{"formula": "La₂Os₄Ga₃CuC₂", "sg": "No. 107", "xc": "r2SCAN", "remark": "doubtful: the cell and its end members may not have kept one structure", "mixing enthalpy with respect to P4/mmm LaOs₂Ga₂C and P4/mmm LaOs₂Cu₂C [meV per atom]": -57.63}